Q: What does rVV10 give for a sheet of NiPS4 (C2/m) (1 layer)?
A: The mean nearest-neighbour distance is 2.105 angstrom, the thickness between the outermost atoms is 3.513 angstrom, the lattice constant a is 7.320 angstrom and the lattice parameter b is 10.78 angstrom.

Task: estimate the DFT-HSE06 result for a CuPt-type In0.5Ga0.5As(11-20) slab (slab thickness = 6.2 Å).
Answer: calculated bandgap 0.85 eV
Experimentally, bulk In0.5Ga0.5As (alloy, F-43m) has a band gap of 0.81 eV.